[DFT-r2SCAN] SrZnGa2Ge (Imm2): D(EF) = 0.20 per eV per atom
[r²SCAN+U] Y2Cr2O7 (C2/m): 4d orbital population per Y atom (occupied states) = 1.1, band center ε_4d − E_VBM of occupied Y states = -3.93 eV, 3d orbital population per Cr atom (occupied states) = 3.9, band center ε_3d − E_VBM of occupied Cr states = -3.50 eV, 2p orbital population per O atom (occupied states) = 4.9, band center ε_2p − E_VBM of occupied O states = -3.43 eV
[DFT-r2SCAN] tetragonal MgRu3Si2 (P4/mmm, No. 123): D(EF) = 0.68 per eV per atom
[DFT-r2SCAN] Ag2Mg3(AsO4)3 (C2/c): me* (DOS) = 15 m_e, 300 K effective density of conduction-band states NC = 1.4e+21 cm⁻³, energy difference from the first conduction band to the next with the same spin = 1.69 eV, effective hole mass = 5.5 m_e, hole DOS mass mdh = 6.7 m_e, hole effective density of states (Nv) at 300 K = 4.3e+20 cm⁻³